Simulation summary

Crystal  Symmetry  Case  Theory  Mean lattice thermal conductivity in grains of 50 nm at 300 K by the Boltzmann equation in a learned potential [W/(m K)]
trigonal SrZnAsH  P3m1  temperature: 300, grain: 50  Boltzmann equation in PET-MAD, on a structure that the potential relaxed and DFT didn't  3.05